{"formula": "CeBiMg2Mo6O24", "sg": "P21", "xc": "r2SCAN meta-GGA", "ΔE_f [eV atom⁻¹]": -2.25}
{"formula": "Ca2AlTaO6", "sg": "P21/c", "xc": "r2SCAN meta-GGA", "electronic contribution to the dielectric constant": 4.00, "frequency of the softest optical mode at the Brillouin-zone center [cm⁻¹]": 107, "highest zone-centre vibrational frequency including the LO shift [cm⁻¹]": 851}
{"formula": "K2Na4Ca18O21", "sg": "P-3m1", "xc": "HSE06 hybrid DFT", "calculated bandgap [eV]": 0.00}
{"formula": "Rb2Ti(IO3)6", "sg": "R-3", "xc": "r2SCAN meta-GGA", "total magnetic moment per atom [Bohr magnetons per atom]": 0.00}